| Compound | Symmetry | Theory | Shortest distance from Ge to its first shell of neighbours [Å] | Longest distance from Ge to its first shell of neighbours [Å] |
|---|---|---|---|---|
| ZrGeSi | No. 15 | GGA-PBEsol | 2.672 | 3.418 |
| Pt3PdGe2Si2 | No. 6 | GGA-PBEsol | 2.486 | 2.943 |
| GeSi2O6 | No. 5 | GGA-PBE | 1.752 | 1.754 |
| Si2GeN4 | No. 11 | GGA-PBEsol | 1.818 | 1.852 |
| PtNi3SiGe3 | No. 6 | GGA-PBEsol | 2.304 | 2.805 |
| ordered Sn0.2Si0.1Ge0.7C | No. 5 | GGA-PBE | 2.001 | 2.026 |
| Ni3PdGe4 | Pm | GGA-PBEsol | 2.300 | 2.812 |
| PtNi7Ge7Si | No. 8 | GGA-PBEsol | 2.311 | 2.821 |
| CoNi3Ge2Si2 | No. 6 | GGA-PBEsol | 2.309 | 2.758 |
| La2Mn3Ir3Ge4 | P2/m | GGA-PBEsol | 2.446 | 2.539 |
| ordered Hf0.25Ti0.75Si0.5Ge0.5 | No. 6 | r²SCAN | 2.571 | 2.988 |
| Pt3Zn3Ge2 | No. 6 | GGA-PBEsol | 2.513 | 2.712 |